DFT results

1. AlPb₂S₆U (P2₁/c): r2SCAN cohesive energy per atom 4.33 eV per atom, calculated density 6.30 g/cm³, ΔH_f (incl. SOC) -1.042 eV per atom
2. Zr4Pd2In5 (P2/m): r2SCAN (ρλ)_max (worst transport axis) 46.7 ×10⁻¹⁶ Ω m²
3. TiNi9Sb2 (P4/mmm): r2SCAN bare Drude plasma energy 2.71 eV, minimum unscreened plasma energy over polarizations 1.81 eV, lowest bulk plasmon energy 16.35 eV, plasmonic quality factor −ε_1/ε_2 at 633 nm 0.26, solar energy absorption of an opaque layer 39 %, visible light transmittance of a 10 nm film 21 %
4. IrK₃LiO₄ (C2/c): r2SCAN Ir–O nearest-neighbor distance 1.91 Å, Li–O nearest-neighbor distance 1.91 Å, K–O nearest-neighbor distance 2.67 Å
5. Ag₃Br₆I₂Np (C2/m): r²SCAN+rVV10 net magnetic moment μ 0.00 μ_B/atom
6. La2Fe6Co6P7 (P-6): r2SCAN Co–P nearest-neighbor distance 2.14 Å, Fe–P nearest-neighbor distance 2.23 Å, La–P nearest-neighbor distance 2.92 Å
7. Ag₄Zn₃Zr₂ (Fmmm): r2SCAN orbital-resolved DOS at E_F for Zr 4d (eV⁻¹ per Zr atom) 1.11, orbital-resolved DOS at E_F for Ag 4d (eV⁻¹ per Ag atom) 0.046, orbital-resolved DOS at E_F for Zn 3d (eV⁻¹ per Zn atom) 0.012
8. YSc3Ir2 (Pmc21), 193Ir Mössbauer spectrum: r2SCAN average Mössbauer isomer shift (IS) referenced to iridium metal 2.59 mm/s
9. Be₃Cd₄O₁₂SSi₃ (P4̄3n): r2SCAN ΔE(VB1–VB2) 0.00 eV
10. Pd₁₅Sb₄Y (P4/mmm): r2SCAN antimony 5p occupation number per atom 3.1, centroid of the occupied Sb 5p PDOS (E_F = 0) -5.01 eV
11. Ba₂In₂MgSb₄ (C2/m): r²SCAN+rVV10 (ρλ)_max (worst transport axis) 287 ×10⁻¹⁶ Ω m²
12. Al₄AuNi₅ (P4/mmm): r2SCAN 11 component of the elastic stiffness tensor in Voigt notation 221 GPa, 12 component of the elastic stiffness tensor in Voigt notation 156 GPa, 13 component of the elastic stiffness tensor in Voigt notation 161 GPa, 33 component of the elastic stiffness tensor in Voigt notation 214 GPa, 44 component of the elastic stiffness tensor in Voigt notation 122 GPa, 66 component of the elastic stiffness tensor in Voigt notation 118 GPa
13. Ir₂RhTe₆ (C2/m): r2SCAN 11 component of the elastic stiffness tensor in Voigt notation 204 GPa, 12 component of the elastic stiffness tensor in Voigt notation 64.1 GPa, 13 component of the elastic stiffness tensor in Voigt notation 66.6 GPa, 22 component of the elastic stiffness tensor in Voigt notation 182 GPa, 23 component of the elastic stiffness tensor in Voigt notation 53.5 GPa, 33 component of the elastic stiffness tensor in Voigt notation 106 GPa
14. Al₂NiTb (Cmcm): r2SCAN orbital-resolved DOS at E_F for Tb 5d (eV⁻¹ per Tb atom) 0.63, orbital-resolved DOS at E_F for Ni 3d (eV⁻¹ per Ni atom) 0.26, orbital-resolved DOS at E_F for Al 3p (eV⁻¹ per Al atom) 0.28
15. Tb4CoCd (F-43m): r2SCAN average Bader volume per Tb atom 23.1 Å³, average Bader volume per Co atom 26.3 Å³, average Bader volume per Cd atom 30.8 Å³
16. CdCrO₄ (C2/m): r2SCAN band-gap shift per unit pressure -11.2 meV/GPa, calculated change in band gap per unit volumetric strain 0.98 eV, calculated volume deformation potential of the minimum direct band gap 0.50 eV, bulk modulus under hydrostatic loading 87.6 GPa
17. La₂SrTe₄ (I4̄2d): r²SCAN+rVV10 energy above the hull (EAH) 0.0 meV atom⁻¹, cohesive energy per atom 4.85 eV per atom, calculated density 6.29 g/cm³, ΔH_f (incl. SOC) -1.923 eV per atom
18. Zr6AuC4 (Cmcm): r2SCAN bare Drude plasma energy 2.68 eV, minimum unscreened plasma energy over polarizations 1.59 eV, lowest bulk plasmon energy 16.19 eV, solar energy absorption of an opaque layer 49 %, visible light transmittance of a 10 nm film 33 %, spectral width of the indefinite-permittivity range 0.00 eV
19. Rb2GdGaSi4O12 (C2/c): r2SCAN E_form -2.94 eV per atom
20. Sr3Cr2MoO9 (P-3m1): r²SCAN+U shear modulus G 109 GPa, Young's modulus 270 GPa, Poisson's ratio ν 0.24, calculated density 5.66 g/cm³, bulk modulus under hydrostatic loading 170 GPa, elastic anisotropy (universal index) 0.01
21. CoNbSe₃Tl (P2₁/m): r2SCAN thallium 6s occupation number per atom 1.9, occupied Tl 6s band center relative to the valence band maximum -5.58 eV, thallium 6p occupation number per atom 1.0, cobalt 3d occupation number per atom 7.7, occupied Co 3d band center relative to the valence band maximum -2.31 eV, niobium 4d occupation number per atom 4.1
22. PtRh₂Sc₃ (P4/mmm): r2SCAN (remark: metallic, and in good metals electrons carry most of the heat) electronic contribution to the thermal conductivity (WF law, PBEsol, 300 K) 84 W m⁻¹ K⁻¹, Pugh ratio (K/G) 6.20, longitudinal sound velocity v_L 4.56 km/s, transverse speed of sound 1.66 km/s, mean sound speed 1.89 km/s, Debye temperature 219 K, minimum lattice contribution to the thermal conductivity 0.66 W m⁻¹ K⁻¹
23. Ag₂GaRh (P4/mmm): r2SCAN average Bader volume per Ag atom 15.7 Å³, average Bader volume per Rh atom 17.4 Å³, average Bader volume per Ga atom 13.3 Å³
24. MnPt₄ (I4/m): r2SCAN main component V_zz of the EFG tensor at Mn 0.49 ×10²¹ V/m², electric field gradient asymmetry η at the manganese nucleus 0.39, Mn quadrupolar coupling magnitude 3.91 MHz, highest-frequency Mn NQR line 1.14 MHz